Computed values

According to DFT-PBEsol, Ba2PtO4 (space group Pbam) has a transverse speed of sound in a polycrystal of 2.022 km/s and an elastic Debye temperature of 269.8 K.